Calculated properties

rev-vdW-DF2 gives Rh(EtCp)(CO) adsorbed on Rh(111) (remark: this method missed its lab check) a formation energy relative to Rh(s), CH4(g), H2O(g) and H2(g) of 6.67 eV.
HSE06 (relaxed in HSE06) predicts that the nitrogen-on-oxygen substitutional defect in amorphous indium-gallium-zinc oxide (In:Ga:Zn molar ratio of 2:1:3) (at an O site originally bonded to Ga at 1.86 Å, Zn at 1.95 Å, Ga at 1.95 Å, Fermi level at the conduction band minimum, against ½N2 and ½O2) (remark: a learned potential made the glass; not checked against measurements, and a related check on crystals missed; one site in one model; the glass itself moved as HSE06 relaxed it) has a defect formation energy, q = +1 of 5.04 eV and a defect formation energy, q = -1 of 3.56 eV.
DD-PBE0 predicts that F_O in low-density a-InGaZnO4 (5.53 g/cm³) (O site originally coordinated by two Ga (1.81, 1.90 Å) and one In (2.14 Å), Fermi level at the CBM, referenced to ½F2 and ½O2) (remark: a learned potential made the glass; not checked against measurements; one site in one model; includes a lasting rearrangement of the glass) has a defect formation energy, q = -1 of 0.07 eV.
RPBE//rev-vdW-DF2 gives atomic H adsorbed on Ru(10-15) precovered with 1.8 PhEt per nm² (1.69 nm² cell, PhEt: ethylbenzene) (remark: the same calculation in rev-vdW-DF2 missed its lab check on clean surfaces) a ΔEf (vs. H2(g)) of -0.40 eV.
optB88-vdW//rev-vdW-DF2 gives the Si-terminated C49-TiSi2(021) slab (cell edges a < c < b) with adsorbed SiHCl (remark: the same calculation in rev-vdW-DF2 missed its lab check) an E_f [SiH4(g)/HCl(g)/H2(g) reference] of -1.45 eV.
rev-vdW-DF2 gives Mo(111) with adsorbed COH (remark: this method missed its lab check) an E_f [CH4(g)/H2O(g)/H2(g) reference] of 1.08 eV.
rev-vdW-DF2 gives Ir(111) with adsorbed CHCHCHCCHCO (remark: this method missed its lab check) an E_f [CH4(g)/H2O(g)/H2(g) reference] of 5.59 eV.
HSE06 gives an O vacancy near the interface of amorphous HfO2 on amorphous InGa3Zn2O8 (2.5 Å into the amorphous InGa3Zn2O8 from interface 1, at a site bonded to 2 Ga + 1 In, Fermi level at the VBM of amorphous InGa3Zn2O8, against O2 molecules) (remark: one site in one model; not checked against measurements) a formation energy (q = 0) of 3.10 eV.
HSE06 (relaxed in HSE06) gives an O vacancy holding one H in amorphous In-Zn oxide (In:Zn = 1:5) (mean over sites, Fermi level at the conduction band minimum, against ½O2 and ½H2) (remark: a learned potential made the glass; not checked against measurements; some of its traps are shallow in r2SCAN, and may ionise in a larger cell) a defect formation energy, q = -1 of 4.47 eV.
r²SCAN predicts that N on O's site in amorphous In-Ga-Zn oxide (In:Ga:Zn = 1:2:1) (mean over sites, Fermi level at the conduction band minimum, against ½N2 and ½O2) (remark: a learned potential made the glass; not checked against measurements, and a related check on crystals missed; a single hole may be bound too weakly) has a defect formation energy, q = 0 of 4.51 eV.
rev-vdW-DF2 gives TiHF3 on Al-terminated Al3Ti(110) (remark: this method missed its lab check) an E_f [reference phases: Ti(s), HF(g), H2(g)] of -6.36 eV.
RPBE//rev-vdW-DF2 predicts that CH3C(C)CH3 adsorbed on Al-terminated γ-TiAl(110) (remark: the same calculation in rev-vdW-DF2 missed its lab check) has an E_f (vs. CH4(g), H2(g)) of 4.41 eV.
GGA-PBEsol gives a single vacancy at the (311) surface of face-centered cubic aluminum (bigger slab supercell, 132 atomic sites, without reconstruction) (remark: not checked against measurements) an energy of formation relative to the bulk of 0.28 eV.
HISS gives interstitial H atom in the vicinity of the a-HfO2/a-InGaZnO4 interface (5.4 Å into the amorphous InGaZnO4 from interface 2, bonded to 1 O at charge +1, bonded to 1 O at charge -1, Fermi level at the VBM of amorphous InGaZnO4, against H2 molecules) (remark: one site in one model; its depth differs with its charge; not checked against measurements) a formation energy (q = +1) of -4.13 eV.
RPBE//rev-vdW-DF2 gives CHCHCHC adsorbed on the N/Ti termination of TiN(100) (remark: the same calculation in rev-vdW-DF2 missed its lab check) an E_f (vs. CH4(g), H2(g)) of 7.33 eV.
r2SCAN+rVV10//rev-vdW-DF2 predicts that CNH on Si-terminated tetragonal MoSi2(112) (remark: the same calculation in rev-vdW-DF2 missed its lab check) has an E_f [CH4(g)/NH3(g)/H2(g) reference] of 2.14 eV.